compound & symmetry & case & theory & remark & largest shift of a host atom [Å] \\
\hline
CdSb6S8I4 & P-1 & S(i) (q = 0) center, 38 atoms per supercell & PBEsol & - & 1.176 \\
GaAl6BN8 & F-43m & neutral Li interstitial, 32-atom cell & r2SCAN & - & 0.682 \\
MgZn5O6 & P-4m2 & O(i) (q = 0) center, 48 atoms per supercell & r2SCAN & - & 0.747 \\
ScAl5N6 & P31m & O(i) (q = 0) center, 36 atoms per supercell & HSE06 & - & 0.598 \\
La2RuPt3P4 & P-4m2 & neutral P interstitial, 30-atom cell & r2SCAN & - & 0.860 \\
In3AlN3As & P3m1 & V(N) (q = 0) center (site 3 of 3), 32 atoms per supercell & r2SCAN & - & 0.177 \\
ZrSi2C3 & Pmm2 & neutral H interstitial, 24-atom cell & r2SCAN & - & 0.196 \\
La3SeO3 & R-3 & neutral La interstitial, 28-atom cell & r2SCAN & - & 2.313 \\
Y7Rh3 & P63mc & neutral O interstitial, 40-atom cell & r2SCAN & - & 0.139 \\
Zr3B4 & Immm & H(i) (q = 0) center, 35 atoms per supercell & r2SCAN & - & 0.038 \\
ScHf6N8 & Fm-3m & B(i) (q = 0) center, 60 atoms per supercell & r2SCAN & - & 0.383 \\
CaRuO4 & I41 & O(i) (q = 0) center, 24 atoms per supercell & r2SCAN & - & 0.713 \\
Sr2Cu & C2/m & O(i) (q = 0) center, 36 atoms per supercell & r2SCAN & - & 0.302 \\
ordered Hf0.5Ti0.5Br3 & P-31m & Hf(i) (q = 0) center, 24 atoms per supercell & r2SCAN+D3(BJ) & - & 0.222 \\
ScHf2Al9 & P4/mmm & neutral B interstitial, 24-atom cell & r2SCAN & - & 0.179 \\
B6P3AsSb2 & Cm & As(i) (q = 0) center, 36 atoms per supercell & r2SCAN & - & 1.047 \\
Mg2GeO4 & Pbam & O(i) (q = 0) center, 28 atoms per supercell & HSE06 & - & 0.250 \\
SrNiTeO6 & P312 & neutral Ar interstitial, 27-atom cell & HSE06 & - & 0.623 \\
Sn3GeSi10 & R3m & V(Si) (q = 0) center (site 4 of 10), 42 atoms per supercell & r2SCAN & - & 1.886 \\
In4Ga3Te6Se & P-1 & neutral In interstitial, 28-atom cell & r2SCAN & - & 3.137 \\
CuFeBr2I2 & C2 & He(i) (q = 0) center, 30 atoms per supercell & PBEsol & not the ground state & 0.274 \\
BaSrCaFeO6 & F-43m & Ba(i) (q = 0) center, 30 atoms per supercell & r2SCAN & - & 1.428 \\
Sc3Ir2Sn & P4/mmm & O(i) (q = 0) center, 24 atoms per supercell & r2SCAN & - & 0.434 \\
CdMg4ZnO6 & Cm & Cd(i) (q = 0) center, 36 atoms per supercell & r2SCAN & - & 2.091 \\
Pd6NiCu & P4/mmm & Ni(Cu) (q = 0) center, 32 atoms per supercell & r2SCAN & doubtful: the cells may be in different spin or electronic states, so their differences needn't come from the stated change & 0.035 \\
Au3Ag7Zn & P3 & Au(i) (q = 0) center, 33 atoms per supercell & r2SCAN & - & 2.765 \\
SrPtWO6 & P312 & He(i) (q = 0) center, 27 atoms per supercell & HSE06 & - & 0.034 \\
BaMnS2O8 & R-3 & neutral H interstitial, 36-atom cell & r2SCAN & - & 0.305 \\
MgRh3B & Amm2 & V(Mg) (q = 0) center, 30 atoms per supercell & r2SCAN & - & 0.397 \\
Hf5MoSi4 & P4/m & Mo(i) (q = 0) center, 30 atoms per supercell & r2SCAN & - & 0.474 \\
Ga4NAs3 & Amm2 & Li(i) (q = 0) center, 32 atoms per supercell & r2SCAN & - & 1.329 \\
K3BiO4 & P-1 & O(i) (q = 0) center, 32 atoms per supercell & HSE06 & - & 1.072 \\